Relaxed structures from a DFT study of an As vacancy near the interface of Al2O3 on In-terminated InAs(001)

They can include metastable forms and reference structures, such as a clean host or a free molecule. Learned potentials proposed many of the starting structures, and made any amorphous part.

A periodic cell (Al62As39H2In48O104, charge +1), relaxed in r2SCAN:
255
Lattice="12.2171 0 0 0 12.2171 0 -0.1269 -0.2775 28.9809" pbc="T T T"
In 3.279 5.454 0.023
In 2.676 0.183 0.322
In 8.957 6.136 0.54
In 6.312 8.739 0.503
In 11.936 9.049 0.479
In 6.158 2.983 0.601
In 9.21 11.858 0.619
As 1.384 4.192 1.441
As 4.452 7.318 1.646
As 1.464 10.576 1.774
As 10.733 1.343 1.901
As 4.407 1.486 1.858
As 7.409 10.601 1.989
As 7.56 4.573 2.103
As 10.648 7.412 2.057
In 0.098 5.814 3.227
In 3.027 8.976 3.199
In 2.875 3.024 3.32
In 9.181 2.957 3.368
In 9.073 9.045 3.382
In 0.039 12.071 3.431
In 5.907 12.159 3.431
In 5.932 6.044 3.477
As 1.529 7.45 4.789
As 1.506 1.429 4.929
As 7.588 1.416 4.852
As 4.432 4.453 4.931
As 10.73 4.455 4.891
As 7.545 7.553 4.933
As 4.465 10.497 4.874
As 10.645 10.558 4.89
In -0.02 8.979 6.327
In 6.06 2.937 6.374
In 12.167 2.91 6.441
In 9.144 6.013 6.367
In 3.004 12.071 6.409
In 9.096 12.088 6.391
In 2.994 6.027 6.46
In 6.065 9.08 6.451
As 4.593 1.345 7.915
As 10.614 1.395 7.936
As 7.603 4.473 7.884
As 10.647 7.556 7.94
As 1.45 10.546 7.909
As 1.47 4.448 7.956
As 4.573 7.525 7.971
As 7.602 10.593 7.988
In 3.064 2.902 9.376
In 9.065 2.914 9.425
In 12.143 5.984 9.432
In 3.064 9.112 9.423
In 12.092 12.032 9.43
In 6.107 5.966 9.468
In 9.171 9.123 9.533
In 6.113 12.115 9.547
As 1.503 1.339 10.91
As 4.559 4.38 10.947
As 1.557 7.5 10.853
As 10.552 4.475 10.989
As 7.69 7.465 10.971
As 7.605 1.474 11.066
As 4.539 10.602 11.052
As 10.586 10.749 11.157
In 0.227 3.188 12.185
In -0.005 9.014 12.276
In 3.084 6.002 12.389
In 6.145 8.99 12.449
In 3.092 0.039 12.563
In 6.052 2.956 12.613
In 9.102 5.978 12.669
In 9.172 0.257 12.854
As 4.907 7.119 13.887
As 10.864 7.513 13.868
As 1.641 10.396 13.853
As 7.559 10.678 13.901
As 1.538 4.493 14.016
As 4.553 1.41 14.245
As 7.612 4.375 14.229
In 3.361 8.801 15.043
In 9.166 9.076 15.145
In 8.895 2.196 15.194
H 8.129 7.65 15.441
In -0.015 5.971 15.515
In 3.296 3.305 15.556
In 5.93 11.771 15.698
O 7.195 1.224 15.978
In 0.46 10.859 16.042
In 6.204 5.675 16.112
O 4.763 10.018 16.079
O 11.007 9.703 16.308
O 4.134 5.007 16.583
O 10.826 5.19 16.718
O 1.377 6.693 16.974
O 6.391 7.561 17.017
O 3.698 7.737 17.11
Al 5.111 8.744 17.249
O 1.275 0.072 17.347
O 8.94 2.603 17.289
O 2.397 2.654 17.331
O 8.304 9.859 17.273
O 7.988 5.251 17.571
Al 9.64 5.955 17.641
Al 3.037 6.102 17.553
O 9.561 7.72 17.612
O 1.52 9.723 17.598
Al 7.251 1.318 17.735
O 11.475 1.835 17.757
Al 7.841 8.217 17.773
O 6.011 0.037 17.942
Al 0.934 1.711 17.904
Al 10.642 9.123 17.915
Al 1.269 8.068 18.105
Al 8.21 3.722 18.436
O 8.652 0.465 18.451
O 5.766 9.594 18.611
Al 8.674 10.974 18.564
Al 1.865 11.167 18.581
Al 9.993 1.744 18.651
O 6.701 2.777 18.652
O 10.43 10.643 18.827
O 11.906 8.351 18.902
Al 2.921 3.174 18.967
O 2.596 4.916 18.951
Al 5.147 11.207 19.026
O 3.47 11.363 19.015
O 2.347 7.406 19.323
O 5.548 5.119 19.375
O 9.777 5.756 19.393
O 7.541 7.645 19.438
O 1.575 2.161 19.58
O 9.171 3.018 19.767
Al 5.808 3.524 20.011
Al 6.275 6.503 20.009
O 8.03 10.17 19.953
O 0.77 11.538 19.993
O 4.223 2.655 20.071
Al 11.172 11.507 20.192
O 10.595 0.932 20.279
O 0.119 6.143 20.288
Al 6.527 9.163 20.287
O 11.487 3.388 20.449
Al 10.994 5.016 20.438
Al 1.859 5.715 20.411
O 5.186 7.848 20.358
Al 11.604 7.798 20.587
Al 3.472 7.94 20.569
Al 8.952 6.628 20.785
O 5.547 10.763 20.796
O 9.858 8.141 20.924
Al 0.782 2.812 21.015
Al 10.052 2.392 21.321
O 7.377 6.097 21.329
O 2.925 9.453 21.258
Al 1.505 -0.038 21.526
O 3.026 6.518 21.499
Al 8.911 9.728 21.455
O 3.266 0.102 21.649
Al 4.196 1.668 21.64
O 6.672 3.587 21.552
O 1.667 4.242 21.55
O 10.586 10.525 21.558
O 5.888 1.091 21.654
O 10.042 5.538 21.812
O 0.293 8.279 21.954
O 7.331 8.81 21.977
Al 4.057 10.665 21.955
O 0.786 1.44 22.117
O 8.731 1.679 22.304
O 8.25 11.183 22.329
Al 6.573 11.76 22.268
Al 1.623 9.353 22.541
Al 7.044 2.193 22.596
O 0.81 10.953 22.556
Al 7.035 5.143 22.77
O 3.768 2.719 22.928
O 10.931 3.002 22.899
O 5.221 5.168 22.979
Al 3.978 6.416 22.962
O 4.793 7.922 23.133
Al 11.375 10.781 23.147
O 5.344 10.946 23.193
Al 1.454 4.591 23.334
Al 8.95 0.22 23.438
O 0.089 5.634 23.368
Al 6.499 8.145 23.42
O 10.812 0.246 23.509
O 8.435 4.337 23.521
Al 10.406 4.975 23.54
O 3.006 10.404 23.615
Al 12.02 1.743 23.654
O 7.138 0.605 23.782
Al -0.016 7.435 23.798
Al 4.734 3.741 23.917
O 1.771 8.233 23.855
O 2.796 5.571 24.04
O 7.169 6.607 24.023
O 6.291 2.867 24.161
O 11.462 9.355 24.178
O 1.013 3.168 24.273
O 10.435 6.735 24.28
Al 4.251 11.322 24.474
O 8.91 11.337 24.932
O 6.541 9.08 24.989
O 4.471 0.71 25.054
Al 8.345 3.647 25.137
Al 2.668 9.178 25.078
O 0.61 0.916 25.226
Al 6.464 1.306 25.326
O 10.071 4.151 25.326
O 4.489 4.546 25.549
Al 7.47 10.47 25.541
Al 3.364 5.948 25.721
O 0.342 7.509 25.68
Al 7.305 6.412 25.812
O 3.573 7.745 25.769
O 4.193 10.164 25.808
O 8.157 2.02 25.885
Al 1.289 2.476 25.87
Al 11.979 9.272 25.9
Al 10.442 6.909 26.016
O 1.425 10.148 26.006
O 7.248 4.63 26.171
Al 5.194 8.439 26.217
O 6.43 11.747 26.212
O 11.375 10.931 26.381
Al 0.672 11.79 26.4
O 8.744 7.124 26.498
Al 9.695 11.188 26.533
Al 4.083 1.414 26.631
O 5.849 6.884 26.625
O 5.63 2.263 26.709
O 2.752 2.415 26.716
Al 5.65 4.06 26.776
Al 10.888 4.045 26.865
O 10.73 8.448 26.941
O 8.421 9.978 26.93
O 0.165 3.137 27.025
O 2.268 5.649 27.065
O 11.381 5.725 27.074
Al 5.104 10.998 27.132
Al 0.738 6.603 27.172
Al 8.712 1.796 27.594
O 4.035 -0.002 27.746
O 9.516 0.233 27.687
O 5.502 9.421 27.748
Al 9.103 8.587 27.766
O 10.037 2.912 27.93
O 0.952 0.361 27.983
H 9.087 5.045 28.05
O 5.009 4.263 28.408
O 0.964 7.61 28.527
O 7.538 1.569 28.837
In 11.922 2.042 28.799
O 8.035 7.751 28.948
O 10.012 9.771 28.97

A periodic cell (Al62As39H2In48O104, charge +2, net moment 1 μB), relaxed in r2SCAN:
255
Lattice="12.2171 0 0 0 12.2171 0 -0.1269 -0.2775 28.9809" pbc="T T T"
In 3.294 5.422 0.02
In 2.697 0.168 0.325
In 8.959 6.123 0.545
In 6.321 8.726 0.51
In 11.941 9.02 0.479
In 6.173 2.959 0.594
In 9.227 11.837 0.611
As 1.385 4.173 1.44
As 4.449 7.303 1.637
As 1.461 10.563 1.769
As 10.739 1.32 1.905
As 4.411 1.481 1.865
As 7.423 10.59 1.986
As 7.558 4.558 2.104
As 10.637 7.406 2.073
In 0.089 5.795 3.216
In 3.01 8.954 3.184
In 2.862 3.007 3.326
In 9.175 2.931 3.353
In 9.066 9.039 3.402
In 0.046 12.055 3.437
In 5.917 12.148 3.418
In 5.916 6.025 3.466
As 1.51 7.435 4.783
As 4.464 10.483 4.842
As 7.574 1.414 4.86
As 4.41 4.449 4.938
As 10.72 4.426 4.879
As 7.51 7.543 4.934
As 10.642 10.559 4.909
As 1.499 1.418 4.955
In 9.113 5.976 6.319
In 12.187 8.962 6.329
In 6.031 2.929 6.373
In 6.004 9.056 6.449
In 3.037 12.058 6.389
In 9.091 12.099 6.394
In 12.142 2.901 6.455
In 2.961 6.018 6.463
As 4.573 1.355 7.947
As 7.535 4.506 7.881
As 10.606 7.503 7.894
As 1.535 10.485 7.879
As 10.576 1.411 7.973
As 1.44 4.453 7.976
As 4.503 7.525 8.011
As 7.555 10.589 7.953
In -0.017 12.026 9.295
In 3.016 2.905 9.404
In 9.016 3.003 9.422
In 12.105 5.992 9.439
In 9.05 9.008 9.421
In 6.033 5.977 9.494
In 6.096 12.098 9.536
In 3.052 9.091 9.552
As 1.449 1.355 10.894
As 1.424 7.52 10.942
As 10.694 10.531 10.858
As 4.515 4.373 11.002
As 10.515 4.527 11.003
As 7.539 7.521 11.037
As 7.596 1.478 11.084
As 4.601 10.613 11.15
In 9.741 0.368 12.123
In 11.977 2.791 12.336
In 2.886 5.907 12.391
In 2.936 -0.071 12.514
In 12.118 9.007 12.473
In 9.043 6.034 12.611
In 6.022 2.957 12.657
In 6.094 9.01 12.688
As 1.227 4.441 13.927
As 4.369 7.431 13.925
H 7.345 9.723 13.893
As 1.468 10.528 13.982
As 10.506 7.682 14.088
As 4.276 1.518 14.175
As 7.481 4.507 14.246
As 9.91 0.226 14.694
In 9.253 9.85 15.156
In 8.553 2.384 15.351
In 3.015 3.419 15.537
In -0.049 6.073 15.54
In 2.93 9.023 15.566
In 5.718 6.018 15.714
In -0.06 11.595 15.784
In 5.274 -0.029 16.033
O 6.962 1.224 16.091
O 4.741 10.148 16.057
O 11.184 9.806 16.311
O 4.001 5.004 16.555
O 6.673 7.793 16.561
O 10.991 5.235 16.899
O 1.511 6.804 16.889
O 4.055 7.629 17.148
Al 5.321 8.833 17.101
O 8.33 9.924 17.162
O 1.236 0.062 17.28
O 2.359 2.607 17.344
O 8.85 2.59 17.379
O 9.653 7.771 17.533
O 1.777 9.592 17.49
Al 3.104 6.144 17.664
Al 7.946 8.224 17.684
O 11.439 1.747 17.758
O 8.135 5.305 17.759
Al 9.745 5.99 17.763
Al 7.185 1.348 17.855
Al 10.772 9.155 17.858
Al 0.907 1.674 17.956
O 5.84 0.183 18.111
Al 1.31 8.052 18.133
Al 1.846 11.098 18.435
O 8.591 0.454 18.5
Al 8.199 3.761 18.53
O 5.807 9.653 18.55
Al 8.703 10.967 18.544
Al 9.964 1.731 18.689
O 6.694 2.821 18.749
O 10.447 10.646 18.786
O 11.982 8.393 18.924
O 3.423 11.377 18.939
Al 2.921 3.121 18.971
O 2.596 4.859 18.966
Al 5.086 11.185 19.097
O 2.485 7.337 19.229
O 7.472 7.69 19.28
O 5.471 5.148 19.445
O 9.978 5.918 19.503
O 1.585 2.103 19.604
O 9.218 3.045 19.81
O 8.075 10.133 19.91
O 0.779 11.489 19.902
Al 6.338 6.504 19.958
O 4.214 2.633 20.094
Al 5.765 3.558 20.067
Al 6.559 9.146 20.225
Al 11.191 11.492 20.169
O 10.599 0.915 20.281
O 0.231 6.146 20.311
O 11.551 3.362 20.444
O 5.242 7.848 20.353
Al 11.12 5.004 20.48
Al 1.929 5.633 20.454
Al 3.536 7.907 20.54
Al 11.623 7.774 20.591
O 5.545 10.713 20.799
Al 9.087 6.563 20.938
O 9.882 8.127 20.989
Al 0.82 2.764 21.058
O 2.95 9.407 21.235
Al 10.096 2.383 21.347
O 7.456 6.078 21.273
Al 1.547 -0.097 21.441
Al 8.928 9.713 21.444
O 3.066 6.506 21.491
O 10.608 10.508 21.528
O 3.306 0.05 21.62
Al 4.218 1.626 21.649
O 6.687 3.588 21.575
O 1.71 4.193 21.588
O 5.92 1.072 21.653
O 10.151 5.462 21.874
O 7.356 8.794 21.939
O 0.307 8.241 21.962
Al 4.079 10.602 21.985
O 0.834 1.363 22.11
O 8.767 1.673 22.321
O 8.271 11.173 22.306
Al 6.596 11.748 22.285
Al 1.648 9.307 22.519
O 0.842 10.906 22.484
Al 7.073 2.18 22.6
Al 7.067 5.136 22.747
O 3.813 2.692 22.931
O 11.009 2.949 22.9
O 5.256 5.165 22.986
Al 4.01 6.414 22.967
O 4.818 7.926 23.121
Al 11.417 10.744 23.115
O 5.37 10.927 23.203
Al 8.984 0.196 23.433
Al 1.509 4.549 23.374
O 0.142 5.589 23.421
Al 6.527 8.148 23.395
O 10.851 0.202 23.497
O 8.46 4.325 23.514
Al 10.48 4.931 23.599
O 3.03 10.378 23.607
Al 12.08 1.673 23.658
O 7.167 0.583 23.782
Al 0.028 7.404 23.816
O 1.806 8.202 23.843
Al 4.775 3.725 23.917
O 2.842 5.556 24.046
O 7.214 6.607 23.979
O 6.329 2.845 24.17
O 11.502 9.339 24.172
O 1.073 3.112 24.282
O 10.477 6.708 24.291
Al 4.267 11.309 24.48
O 8.936 11.317 24.924
O 6.57 9.064 24.974
O 4.49 0.694 25.061
Al 8.357 3.62 25.124
Al 2.684 9.154 25.077
O 0.645 0.874 25.234
Al 6.492 1.282 25.332
O 10.099 4.11 25.32
Al 7.494 10.453 25.535
O 4.512 4.508 25.55
Al 3.414 5.932 25.732
O 0.386 7.503 25.69
Al 7.327 6.394 25.777
O 3.59 7.732 25.768
O 4.215 10.145 25.805
O 8.182 1.998 25.888
Al 1.321 2.435 25.888
Al 11.999 9.252 25.902
Al 10.455 6.888 26.025
O 1.448 10.126 26.007
O 7.274 4.615 26.157
Al 5.216 8.421 26.198
O 6.453 11.726 26.21
O 11.396 10.903 26.394
Al 0.695 11.757 26.414
O 8.755 7.109 26.484
Al 9.718 11.172 26.528
Al 4.114 1.39 26.645
O 5.85 6.845 26.564
O 5.661 2.241 26.718
O 2.774 2.379 26.754
Al 5.681 4.04 26.775
Al 10.912 4.017 26.866
O 10.749 8.422 26.944
O 8.444 9.964 26.924
O 0.184 3.103 27.024
O 2.3 5.631 27.065
O 11.406 5.699 27.059
Al 5.13 10.97 27.133
Al 0.765 6.579 27.174
Al 8.733 1.777 27.597
O 9.542 0.216 27.685
O 5.535 9.389 27.734
O 4.066 -0.031 27.758
Al 9.114 8.569 27.762
O 10.055 2.897 27.937
O 0.968 0.337 27.993
H 9.12 5.037 28.058
O 5.034 4.248 28.405
O 0.969 7.562 28.551
O 7.562 1.544 28.844
In 11.935 2.017 28.805
O 8.034 7.729 28.933
O 10.018 9.742 28.973

A periodic cell (Al62As39H2In48O104, charge +2, net moment 1 μB), relaxed in r2SCAN:
255
Lattice="12.2171 0 0 0 12.2171 0 -0.1269 -0.2775 28.9809" pbc="T T T"
In 3.305 5.473 0.005
O 8.155 8.063 0.01
O 10.118 10.073 0.073
In 2.724 0.222 0.315
In 11.941 9.047 0.449
In 6.298 8.766 0.521
In 6.181 3.025 0.593
In 8.934 6.156 0.552
In 9.197 11.906 0.628
As 1.377 4.229 1.424
As 4.421 7.355 1.651
As 1.445 10.619 1.748
As 10.713 1.404 1.897
As 4.407 1.549 1.863
As 7.375 10.656 1.993
As 7.525 4.619 2.141
As 10.626 7.448 2.06
In 0.074 5.84 3.222
In 2.973 9.015 3.199
In 2.837 3.061 3.324
In 5.868 -0.017 3.449
In 9.148 2.992 3.388
In 9.04 9.087 3.373
In 0.001 12.103 3.415
In 5.88 6.091 3.497
As 1.461 7.501 4.797
As 1.439 1.484 4.93
As 7.53 1.47 4.872
As 4.357 4.515 4.944
As 10.682 4.515 4.902
As 7.483 7.62 4.937
As 4.395 10.555 4.88
As 10.587 10.616 4.89
In 5.987 2.996 6.392
In 9.07 6.064 6.379
In 12.117 9.03 6.354
In 2.922 12.12 6.432
In 9.02 12.125 6.415
In 12.108 2.965 6.471
In 2.911 6.077 6.492
In 5.987 9.133 6.471
As 4.485 1.432 7.924
As 10.53 1.449 7.942
As 7.514 4.541 7.899
As 1.36 10.601 7.93
As 1.363 4.541 7.999
As 4.477 7.594 7.99
As 10.523 7.638 7.961
As 7.493 10.661 8.019
In 2.966 2.983 9.421
In 8.972 2.964 9.438
In 6.018 6.04 9.496
In 12.019 6.089 9.483
In 2.961 9.161 9.474
In 11.992 12.085 9.461
In 5.967 -0.041 9.573
In 9.033 9.174 9.6
As 1.398 1.401 10.907
As 1.391 7.63 10.916
As 4.455 4.486 10.978
As 10.421 4.545 10.996
As 7.46 1.548 11.06
As 7.524 7.548 11.061
As 4.387 10.695 11.097
As 10.468 10.805 11.187
In 0.098 3.239 12.17
In 2.91 6.072 12.401
In 5.963 9.094 12.538
In 12.137 9.177 12.456
In 2.848 0.036 12.648
In 5.936 3.036 12.641
In 8.96 6.012 12.709
In 8.981 0.26 12.829
As 10.814 7.475 13.882
As 1.467 4.465 13.986
As 4.336 7.564 13.963
As 7.46 10.688 14.015
As 1.276 10.721 14.141
As 4.412 1.443 14.214
As 7.438 4.47 14.282
In 8.736 2.204 15.139
In 9.197 9.109 15.142
In -0.005 5.949 15.535
In 3.16 3.27 15.613
H 8.158 7.695 15.571
In 2.861 9.124 15.627
In 5.672 5.967 15.659
In 5.728 11.842 15.711
O 7.066 1.259 15.997
O 4.696 10.04 16.186
In 12.052 11.615 16.218
O 11.012 9.82 16.268
O 3.944 5.018 16.529
O 11.091 4.927 16.821
O 1.381 6.717 16.973
O 6.402 7.454 16.965
O 9.081 2.535 17.189
O 3.806 7.678 17.184
O 1.512 0.024 17.344
Al 5.21 8.712 17.256
O 2.322 2.633 17.406
O 9.815 7.499 17.45
O 8.572 9.57 17.388
O 11.5 1.231 17.528
O 1.641 9.57 17.478
O 8.227 5.211 17.629
Al 3.004 6.111 17.648
Al 8.025 7.822 17.571
Al 7.138 1.23 17.748
Al 9.895 5.758 17.691
Al 10.576 9.093 17.831
O 5.859 0.045 17.952
Al 0.975 1.576 18
Al 1.211 8.021 18.158
O 8.589 0.341 18.319
Al 8.268 3.63 18.334
Al 9.979 1.565 18.504
Al 1.944 10.996 18.485
O 6.736 2.737 18.609
O 5.934 9.585 18.568
Al 8.72 10.858 18.562
O 10.492 10.647 18.766
O 11.891 8.414 18.93
O 2.586 4.864 19.005
Al 2.849 3.12 19.065
O 3.502 11.063 19.076
Al 5.178 11.106 19.05
O 2.384 7.35 19.291
O 7.671 7.55 19.34
O 5.54 5.067 19.365
O 9.954 5.788 19.446
O 9.18 2.835 19.648
O 1.499 2.091 19.657
Al 6.359 6.436 19.906
O 0.851 11.424 19.905
Al 5.833 3.48 19.978
O 8.108 10.154 19.991
O 10.678 0.853 20.129
O 4.237 2.594 20.069
Al 11.266 11.422 20.139
O 11.525 3.412 20.158
Al 6.644 9.092 20.221
O 0.198 6.194 20.345
O 5.278 7.796 20.27
Al 11.114 5.027 20.501
Al 1.883 5.646 20.467
Al 3.559 7.869 20.507
Al 11.627 7.818 20.616
Al 9.004 6.619 20.73
O 5.639 10.678 20.798
O 9.891 8.132 20.962
Al 10.108 2.29 21.14
Al 0.595 2.74 21.167
O 7.432 6.065 21.272
O 3.014 9.343 21.281
Al 1.659 -0.157 21.417
O 6.733 3.55 21.515
O 3.094 6.469 21.474
Al 8.975 9.695 21.478
O 10.663 10.496 21.528
O 3.414 -0.012 21.598
O 5.988 1.038 21.603
Al 4.271 1.59 21.626
O 1.577 4.209 21.603
O 10.119 5.565 21.847
O 0.31 8.262 22.013
O 7.391 8.766 21.957
Al 4.165 10.553 21.953
O 1.072 1.294 22.129
Al 6.651 11.705 22.244
O 8.855 1.688 22.298
O 8.336 11.15 22.358
Al 7.127 2.152 22.544
O 11.33 2.694 22.459
Al 1.713 9.286 22.542
O 0.908 10.878 22.482
Al 7.076 5.134 22.718
O 3.908 2.638 22.933
Al 4.026 6.383 22.945
O 5.272 5.142 22.954
O 4.845 7.893 23.109
Al 11.483 10.734 23.103
O 5.432 10.908 23.201
Al 9.044 0.206 23.432
Al 1.406 4.594 23.371
Al 6.549 8.133 23.406
O 10.919 0.178 23.509
O 8.516 4.414 23.487
O 0.041 5.652 23.499
Al 0.009 1.561 23.58
Al 10.322 5.247 23.619
O 3.08 10.357 23.617
O 7.215 0.608 23.749
Al 0.015 7.498 23.838
Al 4.83 3.71 23.896
O 1.8 8.218 23.906
O 2.803 5.563 24.019
O 7.218 6.601 24.017
O 6.44 2.897 24.138
O 11.531 9.38 24.222
O 1.028 3.119 24.256
O 10.407 6.904 24.337
Al 4.313 11.313 24.454
O 8.97 11.363 24.947
O 4.552 0.7 25.04
O 6.604 9.071 24.987
Al 8.348 3.641 25.07
Al 2.727 9.178 25.097
O 0.749 0.845 25.207
O 10.121 4.158 25.232
Al 6.54 1.295 25.305
O 4.546 4.554 25.512
Al 7.533 10.47 25.533
Al 3.394 5.939 25.691
O 0.332 7.525 25.733
Al 1.347 2.442 25.847
Al 7.369 6.43 25.813
O 3.636 7.736 25.769
O 4.248 10.17 25.807
O 8.222 2.023 25.862
Al 12.024 9.298 25.951
Al 10.498 6.976 26.088
O 1.482 10.132 26.054
O 7.312 4.641 26.152
Al 5.256 8.434 26.219
O 6.497 11.751 26.206
O 11.429 10.949 26.443
Al 0.746 11.776 26.429
O 8.792 7.154 26.55
Al 9.744 11.224 26.546
Al 4.149 1.424 26.606
O 5.916 6.885 26.64
O 5.692 2.286 26.668
O 2.812 2.42 26.694
Al 10.94 4.032 26.777
Al 5.704 4.087 26.753
O 8.481 10 26.935
O 0.201 3.107 26.978
O 2.3 5.644 27.043
O 11.401 5.708 27.067
O 10.787 8.483 27.057
Al 5.159 11.01 27.12
Al 0.768 6.58 27.193
Al 8.744 1.831 27.577
O 4.096 0.018 27.743
O 9.549 0.266 27.703
O 5.551 9.433 27.743
Al 9.114 8.624 27.823
O 10.071 2.952 27.879
O 0.995 0.393 27.993
H 9.041 5.025 28.091
O 5.037 4.282 28.382
O 0.983 7.538 28.588
O 7.573 1.626 28.831
In 11.928 2.066 28.776
